F6GaK2Tl (space group R-3), O replacing F, 1 in 18 by WC -> total spin magnetic moment of the cell 1 Bohr magnetons, largest local magnetic moment (spin contribution) 0.507 Bohr magnetons
NaAlSi (space group P4/nmm), (100) surface, 8.2 Å film by r²SCAN -> γ_surf 0.7 J/m^2
C3Ta2TiV (space group R3m), N replacing C (next to 3 Ta and 3 V), 1 in 12 by PET-OMat-S (machine-learned potential) -> substitution energy E_sub -1.0 eV
PbTe2Zn (space group P3m1), two-dimensional (2D) nanosheet, 2 layers by TASK -> harmonic average of the effective mass of holes over crystal directions 0.929 m0